{"compound": "monoclinic zirconium(IV) telluride", "space_group": "C2/m, no. 12", "method": "r2SCAN+rVV10", "ω_p [eV]": 0.76, "root-mean-square Fermi velocity [×10⁵ m/s]": 2.93, "figure of merit ρ_0λ [×10⁻¹⁶ Ω m²]": 277, "plasma frequency along the direction where it is lowest [eV]": 0.56, "ω_p,max [eV]": 0.94, "resistivity–mean free path product along the best axis [×10⁻¹⁶ Ω m²]": 175}
{"compound": "tetragonal CaGeP", "space_group": "P4/nmm, no. 129", "method": "r²SCAN", "ω_p [eV]": 4.45, "root-mean-square Fermi velocity [×10⁵ m/s]": 8.35, "figure of merit ρ_0λ [×10⁻¹⁶ Ω m²]": 22.6, "plasma frequency along the direction where it is lowest [eV]": 2.40, "ω_p,max [eV]": 5.18, "resistivity–mean free path product along the best axis [×10⁻¹⁶ Ω m²]": 17.6}
{"compound": "tetragonal Ni9Si4B2", "space_group": "I-42m, no. 121", "method": "r²SCAN", "ω_p [eV]": 3.00, "root-mean-square Fermi velocity [×10⁵ m/s]": 3.31, "figure of merit ρ_0λ [×10⁻¹⁶ Ω m²]": 19.2, "plasma frequency along the direction where it is lowest [eV]": 2.05, "ω_p,max [eV]": 4.32, "resistivity–mean free path product along the best axis [×10⁻¹⁶ Ω m²]": 9.76}
{"compound": "Mg6Ag5Sn", "space_group": "Immm", "method": "r²SCAN", "ω_p [eV]": 6.12, "root-mean-square Fermi velocity [×10⁵ m/s]": 10.2, "figure of merit ρ_0λ [×10⁻¹⁶ Ω m²]": 13.9, "plasma frequency along the direction where it is lowest [eV]": 5.71, "ω_p,max [eV]": 6.78, "resistivity–mean free path product along the best axis [×10⁻¹⁶ Ω m²]": 11.5}
{"compound": "orthorhombic La2RuIn", "space_group": "Amm2, no. 38", "method": "r²SCAN", "ω_p [eV]": 3.35, "root-mean-square Fermi velocity [×10⁵ m/s]": 4.21, "figure of merit ρ_0λ [×10⁻¹⁶ Ω m²]": 19.2, "plasma frequency along the direction where it is lowest [eV]": 2.44, "ω_p,max [eV]": 3.74, "resistivity–mean free path product along the best axis [×10⁻¹⁶ Ω m²]": 15.2}
{"compound": "rhombohedral AgAu6", "space_group": "R-3, no. 148", "method": "r²SCAN", "ω_p [eV]": 8.28, "root-mean-square Fermi velocity [×10⁵ m/s]": 13.0, "figure of merit ρ_0λ [×10⁻¹⁶ Ω m²]": 9.69, "plasma frequency along the direction where it is lowest [eV]": 7.97, "ω_p,max [eV]": 8.85, "resistivity–mean free path product along the best axis [×10⁻¹⁶ Ω m²]": 8.24}
{"compound": "tetragonal Co4Ni", "space_group": "I4/m, no. 87", "method": "r²SCAN", "ω_p [eV]": 6.85, "root-mean-square Fermi velocity [×10⁵ m/s]": 4.61, "figure of merit ρ_0λ [×10⁻¹⁶ Ω m²]": 6.90, "plasma frequency along the direction where it is lowest [eV]": 6.79, "ω_p,max [eV]": 6.97, "resistivity–mean free path product along the best axis [×10⁻¹⁶ Ω m²]": 6.20}
{"compound": "Ca5Pt4Au", "space_group": "P4/mmm", "method": "r²SCAN", "ω_p [eV]": 4.55, "root-mean-square Fermi velocity [×10⁵ m/s]": 9.53, "figure of merit ρ_0λ [×10⁻¹⁶ Ω m²]": 23.9, "plasma frequency along the direction where it is lowest [eV]": 4.11, "ω_p,max [eV]": 4.75, "resistivity–mean free path product along the best axis [×10⁻¹⁶ Ω m²]": 22.0}
{"compound": "orthorhombic Ca6CuIn5", "space_group": "Cmmm, no. 65", "method": "r²SCAN", "ω_p [eV]": 5.06, "root-mean-square Fermi velocity [×10⁵ m/s]": 7.02, "figure of merit ρ_0λ [×10⁻¹⁶ Ω m²]": 14.7, "plasma frequency along the direction where it is lowest [eV]": 4.52, "ω_p,max [eV]": 5.31, "resistivity–mean free path product along the best axis [×10⁻¹⁶ Ω m²]": 13.5}
{"compound": "monoclinic Au5Ga", "space_group": "P21/m, no. 11", "method": "r²SCAN", "ω_p [eV]": 6.04, "root-mean-square Fermi velocity [×10⁵ m/s]": 9.88, "figure of merit ρ_0λ [×10⁻¹⁶ Ω m²]": 14.0, "plasma frequency along the direction where it is lowest [eV]": 5.72, "ω_p,max [eV]": 6.56, "resistivity–mean free path product along the best axis [×10⁻¹⁶ Ω m²]": 11.9}
{"compound": "orthorhombic SrCu2Ga", "space_group": "Pmmn, no. 59", "method": "r²SCAN", "ω_p [eV]": 4.61, "root-mean-square Fermi velocity [×10⁵ m/s]": 6.01, "figure of merit ρ_0λ [×10⁻¹⁶ Ω m²]": 15.6, "plasma frequency along the direction where it is lowest [eV]": 1.95, "ω_p,max [eV]": 5.54, "resistivity–mean free path product along the best axis [×10⁻¹⁶ Ω m²]": 11.1}
{"compound": "trigonal Ba3AgFe2O9", "space_group": "P-3m1, no. 164", "method": "r2SCAN+U", "ω_p [eV]": 1.14, "root-mean-square Fermi velocity [×10⁵ m/s]": 2.06, "figure of merit ρ_0λ [×10⁻¹⁶ Ω m²]": 86.5, "plasma frequency along the direction where it is lowest [eV]": 0.69, "ω_p,max [eV]": 1.31, "resistivity–mean free path product along the best axis [×10⁻¹⁶ Ω m²]": 68.6}